DFT results

r2SCAN+rVV10 run on freestanding ZrO₂ membrane with (111) faces and 5 cation layers, derived from the polar oIII polymorph (Pca2_1), polar axis along c, 4 O replaced by NH on each surface per 46 Å² cell (remark: not checked against measurements) finished: average metal–nitrogen bond distance for N bonded to 4 cations at the negatively poled surface = 2.14 Å, average Bader charge of N bonded to 4 cations at the negative polar face = -1.67 e, mean length of the bonds from NH₂ to its 2 coordinating metal ions at the negative polar termination = 2.32 Å, ⟨q_Bader⟩ for NH₂ coordinated by 2 cations on the negative polar face = -0.66 e, average metal–oxygen bond distance for O bonded to 3 cations at the negatively poled surface = 2.17 Å, average Bader charge of O bonded to 3 cations at the negative polar face = -1.34 e
r2SCAN+rVV10 run on isolated slab with 8 metal-atom layers built from bulk P42/nmc Hf₀.₅Zr₀.₅O₂ in the (112) orientation, orientation referred to a 3.6 Å × 3.6 Å × 5.2 Å cell, cation planes alternately Hf and Zr, 1 surface O replaced 1:1 with NH per 37 Å² on each face (remark: not checked against measurements; it may have no barrier to the lower form; only metastable) finished: mean bond length of N bound to 4 cations (inside the film) = 2.12 Å, mean Bader charge of N bound to 4 cations (inside the film) = -1.65 e